Simulation summary

## AgZn<sub>2</sub>GaSe<sub>4</sub> [Pm, no. 6], Ge<sub>Ga</sub> defect, 1-in-4 replacement
r²SCAN results
total magnetic moment per cell: 0.985 μ_B
highest spin moment of any atom: 0.156 μ_B

## chalcopyrite CuAlS<sub>2</sub>, Cr<sub>Al</sub> defect, 1-in-10 replacement
PBEsol+SOC results
total magnetic moment per cell: 3 μ_B
highest spin moment of any atom: 2.939 μ_B
maximum absolute m<sub>orb</sub> over all atomic sites: 0.009 μ_B